First-principles data

At the LAK on r2SCAN geometries level, an O atom (bonded to 2 In and 2 Zn at 2.05 to 2.14 Å) in amorphous InGaZnO4 with a low mass density of 5.53 g cm⁻³ (defect-free, quenched sample 6) (remark: such values missed their lab check; a learned potential made the glass) shows a ¹⁷O quadrupolar coupling constant C_Q of -2.85 MHz.